Simulation summary

1. hexagonal SnGaNb4C2 in P-6m2, No. 187: PBEsol + SOC temperature coefficient of resistivity at 300 K 0.40 % per K, ρ(77 K) 2.8 μΩ cm, resistivity of a 8 nm nanowire along the most favorable of the three axes at 300 K 25 μΩ cm, current-weighted average electron MFP ⟨ℓ⟩ at 300 K 6.0 nm, τ_Drude (300 K) 9.7 fs, electronic thermal conductivity κ_e at 300 K estimated using the Wiedemann-Franz law 32 W/mK
2. rhombohedral VAlIn2O6 in R3, No. 146, T = 300 K: r2SCAN+U median mean free path of heat-carrying phonons 60 nm, median group velocity of heat-carrying phonons 3.4 km s⁻¹, median relaxation time τ of the heat carriers 15 ps
3. monoclinic Sr5BaO6 in C2/m, No. 12, conduction electrons: r2SCAN + SOC peak thermoelectric power factor per relaxation time at 300 K 11 ×10¹⁰ W/(m K² s), peak thermoelectric power factor per relaxation time at 600 K 30 ×10¹⁰ W/(m K² s), peak thermoelectric power factor per relaxation time at 900 K 52 ×10¹⁰ W/(m K² s)
4. cubic ordered AlSb0.125As0.875 in F-43m, No. 216: r2SCAN maximum polar-mode LO frequency ω_LO 389 cm-1
5. rhombohedral Sn2Rb2O3 in R-3m, No. 166: HSE06 + SOC intrinsic conductivity per unit relaxation time (σ/τ) at T = 900 K 0.00010 ×10¹⁸ per Ω m s
6. orthorhombic Ir2PrB2 in Fddd, No. 70: r2SCAN one-dimensional rms displacement of Pr atoms at 0 K 0.037 angstrom, one-dimensional rms displacement of Ir atoms at 0 K 0.027 angstrom, one-dimensional rms displacement of B atoms at 0 K 0.060 angstrom
7. orthorhombic MnY3O6 in Cmc21, No. 36, T = 300 K: r2SCAN+U single-grain lattice thermal conductivity κ_l (a axis, 100 nm grain) 2.2 W/mK, lattice contribution to the thermal conductivity along b within one grain of size 100 nm 2.0 W/mK, lattice thermal conductivity along the c axis within a single 100 nm grain 2.9 W/mK
8. rhombohedral GeSb2Se4 in R-3m, No. 166, conduction electrons: HSE06 + SOC Seebeck coefficient α for a doping density of 1e+18/cm³ at 900 K -45 μV/K, Seebeck coefficient α for a doping density of 1e+19/cm³ at 900 K -245 μV/K, Seebeck coefficient α for a doping density of 1e+20/cm³ at 900 K -168 μV/K
9. CdZn4Se5 in P3m1: r2SCAN (remark: signs depend on the cell's orientation) e15 -0.07 C/m², e22 0.07 C/m², e31 -0.08 C/m², e33 0.04 C/m²
10. triclinic Ba2As6O11 in P1, No. 1: r2SCAN (remark: signs depend on the cell's orientation) purely electronic Pockels coefficient r23 -0.40 pm/V, purely electronic Pockels coefficient r22 -0.42 pm/V, purely electronic Pockels coefficient r42 -0.46 pm/V, purely electronic Pockels coefficient r12 -0.07 pm/V, purely electronic Pockels coefficient r32 -0.32 pm/V, purely electronic Pockels coefficient r43 -0.27 pm/V
11. rhombohedral Ge2O3 in R-3, No. 148, p-type conduction: HSE06 + SOC Seebeck coefficient α for a doping density of 1e+18/cm³ at 300 K 441 μV/K, Seebeck coefficient α for a doping density of 1e+19/cm³ at 300 K 248 μV/K, Seebeck coefficient α for a doping density of 1e+20/cm³ at 300 K 90 μV/K, Seebeck coefficient α for a doping density of 1e+21/cm³ at 300 K 28 μV/K
12. Ag2InAlTe4 in I-4: r2SCAN+rVV10 and r2SCAN centre wavenumber of the strongest Raman band 126 cm-1, area percentage of the strongest Raman peak 63, Raman efficiency (strongest line) 9600 ×10⁻⁹ per cm per sr, summed Raman efficiency ΣS_i (all peaks) 15000 ×10⁻⁹ per cm per sr, average electronic contribution to the dielectric constant 8.54
13. orthorhombic Ag2GeSe2S in Cmc21, No. 36: r2SCAN powder SHG coefficient 64.4 pm/V, maximum second-order NLO coefficient d for co-polarized fundamental and SH waves 97.1 pm/V, Miller coefficient 0.148 pm/V
14. cinnabar-type HgSe in P3221, No. 154: r2SCAN+rVV10 and r2SCAN centre wavenumber of the strongest Raman band 149 cm-1, area percentage of the strongest Raman peak 69, Raman efficiency (strongest line) 26000 ×10⁻⁹ per cm per sr, summed Raman efficiency ΣS_i (all peaks) 38000 ×10⁻⁹ per cm per sr, average electronic contribution to the dielectric constant 10.11 [lab value: HgSe (F-43m): electronic permittivity 12.2]
15. monoclinic ThPo2Br2 in C2/m, No. 12, T = 300 K: r2SCAN+rVV10 median mean free path of heat-carrying phonons 20 nm, median group velocity of heat-carrying phonons 1.2 km s⁻¹, median relaxation time τ of the heat carriers 15 ps
16. hexagonal Ag5Sr in P6/mmm, No. 191: r2SCAN ω_p 6.5 eV, r.m.s. band velocity at the Fermi level 0.99 ×10⁶ m/s, logarithmic moment ω_ln of the Eliashberg function 8.5 meV, λ-weighted rms phonon frequency √⟨ω²⟩ 10 meV, electron-phonon coupling constant λ times mean square phonon energy 30 meV², energy below which phonons contribute 50% of the EPC constant λ 8.1 meV
17. Na3Ca3AlP4 in P63mc, at 600 K: r2SCAN third-order anharmonic force in classically sampled thermal configurations as a percent of the harmonic force 28, Γ_4ph as a percentage of Γ_total for heat-carrying phonons 14, off-diagonal contribution to lattice thermal conductivity in percent 39
18. tetragonal InAuTe2 in I-42m, No. 121, conduction electrons: r2SCAN + SOC Seebeck coefficient α for a doping density of 1e+18/cm³ at 600 K -465 μV/K, Seebeck coefficient α for a doping density of 1e+19/cm³ at 600 K -277 μV/K, Seebeck coefficient α for a doping density of 1e+20/cm³ at 600 K -146 μV/K, Seebeck coefficient α for a doping density of 1e+21/cm³ at 600 K -55 μV/K
19. monoclinic Sc2CeRb2S6 in C2/m, No. 12: r2SCAN+rVV10 specific heat capacity at constant volume c_V (T = 298 K) 0.428 J/(g K)
20. tetragonal ThGeTe in I4/mmm, No. 139: r2SCAN+rVV10 density of states at the Fermi level with spin-orbit coupling 0.20 per eV per atom
21. SrGeO3 in Pm-3m, holes: r2SCAN + SOC (remark: The undoped crystal's own electrons and holes change the coefficient by 10 μV/K or more up to 10¹⁹ per cm³ at 900 K, and the second set's often at heavier doping and lower temperature too. Those values hang on the gap, and on giving electrons and holes the same relaxation time. r2SCAN usually makes a gap too narrow. HSE06 gives these bands a gap of 2.01 eV) Seebeck coefficient α for a doping density of 1e+18/cm³ at 600 K 791 μV/K, Seebeck coefficient α for a doping density of 1e+19/cm³ at 600 K 593 μV/K, Seebeck coefficient α for a doping density of 1e+20/cm³ at 600 K 396 μV/K, Seebeck coefficient α for a doping density of 1e+21/cm³ at 600 K 204 μV/K
22. monoclinic InSbS in C2/m, No. 12, p-type conduction: r2SCAN + SOC (remark: The undoped crystal's own electrons and holes change the coefficient by 10 μV/K or more up to 10¹⁸ per cm³ at 900 K, and the second set's often at heavier doping and lower temperature too. Those values hang on the gap, and on giving electrons and holes the same relaxation time. r2SCAN usually makes a gap too narrow. HSE06 gives these bands a gap of 1.34 eV) Seebeck coefficient α for a doping density of 1e+18/cm³ at 600 K 577 μV/K, Seebeck coefficient α for a doping density of 1e+19/cm³ at 600 K 379 μV/K, Seebeck coefficient α for a doping density of 1e+20/cm³ at 600 K 191 μV/K, Seebeck coefficient α for a doping density of 1e+21/cm³ at 600 K 63 μV/K
23. rhombohedral SnBi2Te4 in R-3m, No. 166, T = 300 K: r2SCAN+rVV10 third-order anharmonic force in classically sampled thermal configurations as a percent of the harmonic force 22, Γ_4ph as a percentage of Γ_total for heat-carrying phonons 10, off-diagonal contribution to lattice thermal conductivity in percent 13
24. o'-P2O5 in Pnma: r2SCAN and r2SCAN+rVV10 maximum polar-mode LO frequency ω_LO 1415 cm-1